Compound  Symmetry  System  Theory  Remark  Energy of substitution [eV]
luzonite Cu3AsS4  -  Sn-for-As substitution, 1 out of 4  r2SCAN+rVV10  -  -1.16
orthorhombic antiperovskite Sr3SiO  -  Sn-for-Si substitution, 1 out of 8  PBEsol  -  -0.82
RbCuO2  C2/c, monoclinic  Ba-for-Rb substitution, 1 out of 8  SevenNet-l3i5 (machine-learned potential)  -  -2.70
Sr6NbO8  I4/mmm, tetragonal  N-for-O substitution (6-fold site), 1 out of 16  HSE06  -  2.94
Pd3Ge  I4/mcm  Cu substituting for Pd (13-fold site), 1 in 24  r²SCAN  -  0.47
Sr2Mn2OSe2F2  I4/mmm, tetragonal  Bi-for-Se substitution, 1 out of 8  r2SCAN+rVV10  doubtful: it includes the strain energy of another functional's geometry  3.22
Ru4NiAl5  P4/mmm  Cu substituting for Ni, 1 in 4  PBEsol  -  0.65
chalcopyrite CuGaS2  I-42d, tetragonal  Sb-for-S substitution, 1 out of 16  HSE06  doubtful: it includes the strain energy of another functional's geometry  2.54
beta-GaS  P63/mmc  Ni substituting for S, 1 in 16  HSE06  doubtful: it includes the strain energy of another functional's geometry  3.18
γ-TiAl  -  Mn-for-Al substitution, 1 out of 16  r2SCAN+rVV10  -  1.15
TaNbSi2P2  P4mm, tetragonal  S-for-P substitution (next to 4 Nb, 4 P and 1 Ta), 1 out of 16  PET-MAD-S 1.6 (machine-learned potential)  -  -0.23
Sc2PdCu2  P4/mbm, tetragonal  Nb-for-Sc substitution, 1 out of 12  r²SCAN  -  1.28
Ba2ThAg2Se5  C2/m  La substituting for Ba, 1 in 6  MACE-MPA-0+D3(BJ) (machine-learned potential)  -  0.08
Sr3Bi2Se6  R-3m, rhombohedral  As-for-Bi substitution, 1 out of 6  rVV10  -  0.93
Zr3Zn3N  Fd-3m, cubic  Ga-for-Zn substitution (12-fold site), 1 out of 12  HSE06  -  -0.60
Rb2ZnAsH  P21/m, monoclinic  Ga-for-Zn substitution, 1 out of 6  AM05  doubtful: it includes the strain energy of another functional's geometry  0.53
CaCu2O3  Pmmn, orthorhombic  Cr-for-Ca substitution, 1 out of 8  HSE06  doubtful  -6.04
La2PdAgSb4  P-4m2, tetragonal  Li-for-Pd substitution, 1 out of 4  r²SCAN  -  -0.55
Fe2CoSn3  Cmmm  Pt substituting for Co, 1 in 6  SevenNet-0 (machine-learned potential)  -  -0.53
MgCdSn2As4  I-4, tetragonal  Zn-for-Cd substitution, 1 out of 8  PBEsol  -  -0.14
Zr2TiMoC4  P-1, triclinic  Si-for-C substitution (next to 2 Mo, 1 Ti and 3 Zr), 1 out of 16  PBEsol  -  2.04
B2 RuAl  Pm-3m, cubic  Li-for-Al substitution, 1 out of 16  WC  doubtful: it includes the strain energy of another functional's geometry  2.48
NbNi2Zn3  P4/mmm, tetragonal  Pt-for-Ni substitution, 1 out of 8  WC  doubtful: it includes the strain energy of another functional's geometry  -0.50
BiSb3Se4Te2  P1, triclinic  P-for-Sb substitution (site 2 of 3), 1 out of 9  HSE06+D3(BJ)  -  0.84
Cs3Ag2Cl3Br2  Fmmm, orthorhombic  Se-for-Cl substitution (next to 6 Cs), 1 out of 9  MACE-MPA-0+D3(BJ) (machine-learned potential)  -  3.22
NbVO5  Pnma  Ge substituting for O (site 3 of 4), 1 in 20  r²SCAN  -  5.64
In2GaAs3  Pm, monoclinic  Sn-for-As substitution (site 3 of 6), 1 out of 12  HSE06  doubtful: it includes the strain energy of another functional's geometry  1.85
V2MoCr  Fm-3m, cubic  Hf-for-Mo substitution, 1 out of 8  HSE06  -  1.59
Mg3CdZn4S8  P3m1, trigonal  Bi-for-Mg substitution (site 1 of 3), 1 out of 9  PET-OMat-S (machine-learned potential)  -  3.84
HfCo2  Fd-3m, cubic  Ni-for-Co substitution, 1 out of 16  PET-OMat-S (machine-learned potential)  -  -0.11
2H-WS2  P63/mmc  Y substituting for W, 1 in 8  MS0  doubtful: it includes the strain energy of another functional's geometry  1.07
Nb6CN5  P-6m2, hexagonal  Bi-for-Nb substitution (site 1 of 3), 1 out of 24  AM05  doubtful: it includes the strain energy of another functional's geometry  6.20